| Compound | Space group | Case | Method | Remark | Result |
|---|---|---|---|---|---|
| SrLaNiO4 | I4mm | - | PBEsol+DMFT | - | max. long-lived d moment (PM state) 0.599 μB; maximum instantaneous local moment of a d shell 1.365 μB |
| Ti₂CoAl₃ | P6₃/mmc, hexagonal | ruthenium on the cobalt site (Ru_{Co}), x_Ru = 25% | PBEsol+DMFT | - | max. long-lived d moment (PM state) 0.417 μB; maximum instantaneous local moment of a d shell 1.669 μB |
| RuFeCoGa | F4̄3m, cubic | aluminum on the cobalt site (Al_{Co}), 1-in-8 replacement | PBEsol+DMFT | - | max. long-lived d moment (PM state) 2.662 μB; maximum instantaneous local moment of a d shell 2.857 μB |
| FePd₂Cu | I4/mmm, tetragonal | (1 0 0)-oriented surface, 5.8-Å-thick slab | PBEsol+DMFT | - | max. long-lived d moment (PM state) 2.969 μB; maximum instantaneous local moment of a d shell 3.048 μB |
| Pb₂FeNbO₆ | Amm2, orthorhombic | neutral vacant lead site (Va_{Pb}), 30 atoms/cell | PBEsol+DMFT | not the ground state | max. long-lived d moment (PM state) 4.339 μB; maximum instantaneous local moment of a d shell 4.417 μB |
| TaW₆ | I4/mmm, tetragonal | manganese on the tungsten site (Mn_{W}) (site 3 of 3), 1-in-30 replacement | PBEsol+DMFT | - | max. long-lived d moment (PM state) 1.590 μB; maximum instantaneous local moment of a d shell 2.446 μB |
| Mn₃NiP₄ | Pm, monoclinic | - | PBEsol+DMFT | - | max. long-lived d moment (PM state) 0.378 μB; maximum instantaneous local moment of a d shell 1.870 μB; effective mass enhancement 1.431 |
| Rb₂TlFeO₄ | I4̄, tetragonal | - | PBEsol+DMFT | not the ground state | max. long-lived d moment (PM state) 4.609 μB; maximum instantaneous local moment of a d shell 4.647 μB |
| NaLuRhSb | Imm2, orthorhombic | - | PBEsol+DMFT | - | max. long-lived d moment (PM state) 0.000 μB; maximum instantaneous local moment of a d shell 1.130 μB |
| CrMo₂CN₂ | P6̄m2, hexagonal | - | PBEsol+DMFT | - | max. long-lived d moment (PM state) 0.843 μB; maximum instantaneous local moment of a d shell 2.102 μB; effective mass enhancement 1.578 |
| WPd₂Ag | P4/mmm, tetragonal | - | PBEsol+DMFT | - | max. long-lived d moment (PM state) 0.000 μB; maximum instantaneous local moment of a d shell 0.756 μB; effective mass enhancement 1.018 |
| Mn₃FeNi₂ | P4/mmm, tetragonal | (1 1 0)-oriented surface, 6.0-Å-thick slab | PBEsol+DMFT | - | max. long-lived d moment (PM state) 3.815 μB; maximum instantaneous local moment of a d shell 3.914 μB |
| Ta₂Mn₃Si | P6₃/mmc, hexagonal | (101̄0)-oriented surface, 4.2-Å-thick slab | PBEsol+DMFT | - | max. long-lived d moment (PM state) 2.848 μB; maximum instantaneous local moment of a d shell 3.177 μB |
| NiAuIn₂ | P3̄m1, trigonal | (112̄0)-oriented surface, 4.2-Å-thick slab | PBEsol+DMFT | - | max. long-lived d moment (PM state) 0.086 μB; maximum instantaneous local moment of a d shell 0.952 μB; effective mass enhancement 1.212 |
| VAu₃ | P6₃/mmc, hexagonal | (0001)-oriented surface, 9.2-Å-thick slab | PBEsol+DMFT | not the ground state | max. long-lived d moment (PM state) 3.369 μB; maximum instantaneous local moment of a d shell 3.511 μB |
| MgTi₂Co₃ | P4/mmm, tetragonal | - | PBEsol+DMFT | - | max. long-lived d moment (PM state) 0.364 μB; maximum instantaneous local moment of a d shell 1.614 μB; effective mass enhancement 1.552 |
| LaYMn4Si4 | P4/mmm | - | PBEsol+DMFT | - | max. long-lived d moment (PM state) 2.170 μB; maximum instantaneous local moment of a d shell 2.765 μB |
| Hf₈Ni₃Ge | P422, tetragonal | - | PBEsol+DMFT | - | max. long-lived d moment (PM state) 0.065 μB; maximum instantaneous local moment of a d shell 1.058 μB; effective mass enhancement 1.039 |
| NbVFe₂ | P4/mmm, tetragonal | - | PBEsol+DMFT | - | max. long-lived d moment (PM state) 0.850 μB; maximum instantaneous local moment of a d shell 1.925 μB |
| Rh7Ni | Fm-3m | Zn substituting for Ni, 1 in 4 | PBEsol+DMFT | - | max. long-lived d moment (PM state) 0.398 μB; maximum instantaneous local moment of a d shell 1.318 μB |
| RhIn2 | Fm-3m | (111) surface, 10.9 Å film | PBEsol+DMFT | - | max. long-lived d moment (PM state) 0.035 μB; maximum instantaneous local moment of a d shell 1.110 μB; effective mass enhancement 1.053 |
| Ti₃InO | Cmcm, orthorhombic | neutral vacant oxygen site (Va_{O}), 30 atoms/cell | PBEsol+DMFT | - | max. long-lived d moment (PM state) 0.304 μB; maximum instantaneous local moment of a d shell 1.669 μB |
| Rh₃Co₄ | R3̄m, rhombohedral | (112̄0)-oriented surface, 5.2-Å-thick slab | PBEsol+DMFT | - | max. long-lived d moment (PM state) 1.470 μB; maximum instantaneous local moment of a d shell 1.877 μB; effective mass enhancement 2.897 |
| MnFe₂Al₃ | P4/mmm, tetragonal | (1 0 1)-oriented surface, 5.4-Å-thick slab | PBEsol+DMFT | - | max. long-lived d moment (PM state) 2.858 μB; maximum instantaneous local moment of a d shell 3.193 μB |